First-principles data

When Tb2Ti2O7 (space group Fd-3m) is calculated with r²SCAN, the phonon contribution to the Helmholtz free energy (T = 50 K) is 62 meV per atom, the phonon contribution to the Helmholtz free energy (T = 100 K) is 60 meV per atom, the phonon contribution to the Helmholtz free energy (T = 200 K) is 49 meV per atom, the phonon contribution to the Helmholtz free energy (T = 298 K) is 30 meV per atom, the phonon contribution to the Helmholtz free energy (T = 600 K) is -65 meV per atom and the phonon contribution to the Helmholtz free energy (T = 1000 K) is -246 meV per atom.
We ran r²SCAN on monoclinic CdMg5S6 (space group #12) (at 300 K) and found that its single-grain lattice thermal conductivity κ_l (a axis, 100 nm grain) is 3.1 W/mK, its single-grain lattice thermal conductivity κ_l (b axis, 100 nm grain) is 3.0 W/mK and its lattice thermal conductivity along the c axis within a single 100 nm grain is 3.2 W/mK.
When orthorhombic MnS3Sr2 (space group #62) is calculated with r²SCAN, the one-dimensional r.m.s. amplitude of vibration of strontium atoms at 298 K is 0.100 Å, the one-dimensional r.m.s. amplitude of vibration of manganese atoms at 298 K is 0.097 Å and the one-dimensional r.m.s. amplitude of vibration of sulfur atoms at 298 K is 0.099 Å.
We ran r²SCAN on CaCu2Si2 (space group I4/mmm) and found that its root-mean-square displacement of calcium along the c axis at 298 K is 0.087 Å, its r.m.s. amplitude of thermal vibration of Ca transverse to the c-axis at T = 298 K is 0.077 Å, its root-mean-square displacement of copper along the c axis at 298 K is 0.081 Å, its r.m.s. amplitude of thermal vibration of Cu transverse to the c-axis at T = 298 K is 0.092 Å, its root-mean-square displacement of silicon along the c axis at 298 K is 0.077 Å and its r.m.s. amplitude of thermal vibration of Si transverse to the c-axis at T = 298 K is 0.079 Å.
When cubic Bi3Sr4 (space group #220) is calculated with r²SCAN, the T_c assuming an effective Coulomb repulsion μ* of 0.10 is 0.59 K and the T_c assuming an effective Coulomb repulsion μ* of 0.16 is 0.13 K.
When orthorhombic N3WY (space group #40) (at 600 K) is calculated with r²SCAN, the single-grain lattice thermal conductivity κ_l (a axis, 100 nm grain) is 4.0 W/mK, the single-grain lattice thermal conductivity κ_l (b axis, 100 nm grain) is 1.8 W/mK and the lattice thermal conductivity along the c axis within a single 100 nm grain is 1.5 W/mK.
When TeO3 (space group P6322) is calculated with r²SCAN (remark: signs depend on the cell's orientation), the e14 coefficient is 1.16 C/m2.
We ran r²SCAN on KYW2O8 (space group C2/c) and found that its electron Fröhlich coupling constant is 5.37, its polaron binding energy E_pol (electron) is 377 meV, its Frohlich coupling strength for holes is 7.37 and its average ħω_LO is 65 meV.
When monoclinic Al2GaS6Sc (space group #15) is calculated with r²SCAN, the averaged Sc self-IFC is 136 N/m, the averaged Ga self-IFC is 96 N/m, the averaged Al self-IFC is 197 N/m and the averaged S self-IFC is 141 N/m.
We ran r²SCAN on monoclinic AgGaSSe (space group #9) and found that its d_NN(Ga–S) is 2.30 Å, its d_NN(Ga–Se) is 2.41 Å and its d_NN(Ag–S) is 2.53 Å.
When holes in tetragonal AgFSeSr (space group #129) is calculated with HSE06+SOC, the Seebeck coefficient (1e+18 cm⁻³ doping, 900 K) is 704 uV/K, the Seebeck coefficient (1e+19 cm⁻³ doping, 900 K) is 506 uV/K, the Seebeck coefficient (1e+20 cm⁻³ doping, 900 K) is 312 uV/K and the Seebeck coefficient (1e+21 cm⁻³ doping, 900 K) is 139 uV/K.
When rhombohedral GeSnTe2 (space group #166) is calculated with r2SCAN+rVV10 (remark: has imaginary modes), the softest phonon mode frequency (negative if unstable) is -72 cm⁻¹.